Computed values

At the BLYP level, alpha-MoB2 (#191) (ε_biax = -3% in the (0001) plane, all other strains zero) shows a calculated band gap of 0.00 eV. Measurements on unstrained MoB2 (hexagonal, P6/mmm) find a band gap of 0 eV (metallic, no gap).
At the HSE03 level, Li4ScNbN4 (P2/m) (on the lattice of Li4YNbN4) shows a calculated band gap of 1.71 eV.
According to DFT (PBE), GaAuO2 (#156) has a formation energy from the elements of -0.68 eV/atom.
At the DFT (PBEsol) level, ZnMg6O7 (#12) ((100) biaxial strain, ε = +1%) shows a longest Zn–neighbour distance in the first coordination sphere of 2.150 Å and an out-of-plane strain ε_⊥ for the (100) orientation of -0.450 %.
At the RPBE level, Pd (uniaxially strained by -0.5% along [111]) shows an electronic density of states near the Fermi level (within about 0.2 eV) of 2.299 states/eV per atom, an average v_F of 2.599 10⁵ m/s, a ΔE vs. the undeformed cell of 0.213 meV atom⁻¹ and a stress along the uniaxial loading direction (positive for tension) of -0.917 GPa.
According to PET-OMAD-S (machine-learned potential), Mo4Te3 (R-3m) (+1.6% biaxial strain in the (0001) plane) has an atomic volume of 19.4 Å³/atom.
At the AM05+U level, CuAlTi2O6 (R3) (-2.25% biaxial strain in the (0001) plane, other dimensions held) (remark: doubtful) shows a directional harmonic mean hole mass ⟨1/m_h*⟩⁻¹ of 4.822 m₀.
At the PET-MAD-S 1.6 (machine-learned potential) level, SnTiPb2O6 (#225) (uniaxially strained by +1% along [110]) shows an atomic volume of 12.9 Å³/atom.